potassium iron arsenide KFeAs [P4/nmm] / r2SCAN / formation enthalpy: -0.38 eV per atom
strontium manganese vanadium oxide Sr2MnVO6 [Fm-3m] / r2SCAN / maximum on-site magnetic moment: 2.22 μB / saturation magnetisation μ_0M_s: 0.21 T / abs((N_↑ − N_↓)/(N_↑ + N_↓)) at E_F: 97 % / magnetic energy difference ΔE = E_other − E_FM (lowest-energy other order): 57 meV per magnetic atom